Calculated properties

Formula, Space group, System, Functional, Surface energy [J/m2]
Fe7Ga, I4/mmm, (114) surface, r2SCAN, 2.3